* Ta₄RhCo (No. 124), Fe(Co), 1 in 4: r²SCAN+rVV10 near-Fermi-level density of states (DOS, window half-width ≈ 0.4 eV) 0.817 states/eV per atom
* TiAu₂Sn (No. 123): OFR2 near-Fermi-level density of states (DOS, window half-width ≈ 0.4 eV) 0.682 states/eV per atom
* Rb₂Sc₂Bi₂Se (No. 139): PBEsol near-Fermi-level density of states (DOS, window half-width ≈ 0.4 eV) 0.324 states/eV per atom
* NbWS₃Se (No. 156), neutral Va(Se) (site 1 of 2), 48-atom cell: MS-PBEl (remark: doubtful: the cells may differ in a second way, such as a distortion that only some of them made, so their differences needn't come from the stated change) near-Fermi-level density of states (DOS, window half-width ≈ 0.4 eV) 0.400 states/eV per atom
* CaY₃Si₈ (No. 115): HSE06 near-Fermi-level density of states (DOS, window half-width ≈ 0.4 eV) 0.281 states/eV per atom
* SrIrSi (No. 198), Ge(Si), 1 in 8: HSE06 near-Fermi-level density of states (DOS, window half-width ≈ 0.4 eV) 0.494 states/eV per atom
* Ba3In2Bi2Sb2 (Cm): HSE06 near-Fermi-level density of states (DOS, window half-width ≈ 0.4 eV) 0.133 states/eV per atom
* AuCu₅Sn₆ (No. 164), Sb(Sn) (site 2 of 3), 16.7% Sb: SCAN near-Fermi-level density of states (DOS, window half-width ≈ 0.4 eV) 0.335 states/eV per atom
* ordered TaWS₃.₅Te₀.₅ (No. 1): r2SCAN near-Fermi-level density of states (DOS, window half-width ≈ 0.4 eV) 0.427 states/eV per atom
* MgYSn2 (P4/mmm), neutral Mg vacancy, 32-atom cell: PBEsol near-Fermi-level density of states (DOS, window half-width ≈ 0.4 eV) 0.488 states/eV per atom
* MoIr₃O₈ (No. 148), Cl(O) (next to 3 Ir), 1 in 16: r2SCAN near-Fermi-level density of states (DOS, window half-width ≈ 0.4 eV) 0.345 states/eV per atom
* Co₅Ni₃ (No. 65): PBEsol near-Fermi-level density of states (DOS, window half-width ≈ 0.4 eV) 1.104 states/eV per atom, electron spin polarization in an energy window around E_F -65.21 %, largest atomic spin magnetic moment 1.702 μB